AsP [No. 12], at 0.5 GPa by HSE06 -> N(E) within ~0.2 eV of EF 0.153 states/eV per atom, ⟨vF⟩ 13.21 10⁵ m/s